Computed values

At the r2SCAN+rVV10 level, the removal of one surface atom as SiI(g) on H-terminated Si(111) (one H per top Si atom) with 0.9 H per nm² replaced by I (surface area of 1.15 nm² per cell) (remark: not checked against measurements; an upper bound) shows an energy of removal at the most favourable site found, using surface ligands where any are needed of 6.47 eV.